DFT results

polar orthorhombic (Pca21) Hf0.5Zr0.5O2 with Zn on 3.12% of the cation sites and compensating vacancies on 1.56% of the O sites, (111) film at +2% biaxial strain, one quasi-random Zr16Hf15ZnO63 cell by r2SCAN+rVV10 -> cell volume per cation 34.32 Å^3, d_polar, anion average, referenced to fluorite sites 0.248 Å, average in-plane normal stress, (σ_1 + σ_2)/2, tension positive 6.7 GPa
polar orthorhombic (Pca21) ZrO2 with Ti on 12.5% of the cation sites, epitaxially strained to the (111) plane of the polar phase at -2% biaxial strain, in its own lowest-energy orientation, single Zr28Ti4O64 SQS by r2SCAN+rVV10 -> cell volume per cation 32.50 Å^3, average in-plane normal stress, (σ_1 + σ_2)/2, tension positive -7.5 GPa